Simulation summary

α-quartz SiO2 (P3221), C on O's site next to C on Si's site, in its lowest form at each charge / HSE (remark: the supercell may bias an open shell's anisotropy; not checked against measurements) / slope of defect formation energy vs. (001) biaxial tensile strain, charge state +1, Fermi level at VBM 207 meV/% / minimum ∂E_form/∂ε over orientations, uniaxial tension along [100] with lateral relaxation, charge state +1, Fermi level at Ev 63 meV/% / maximum strain derivative of the defect formation energy over orientations, uniaxial tension along [100], charge state +1, Fermi level at the VBM 170 meV/%